At the MACE-MPA-0 (machine-learned potential) level, ordered Mg0.25Cd0.25Zn0.5O in #156 shows a Voigt–Reuss–Hill shear modulus of 32.94 GPa, a VRH-averaged elastic modulus E of 89.52 GPa, an elastic tensor component C11 of 149.0 GPa, an elastic tensor component C12 of 83.25 GPa, an elastic tensor component C13 of 76.62 GPa and an elastic tensor component C33 of 184.8 GPa.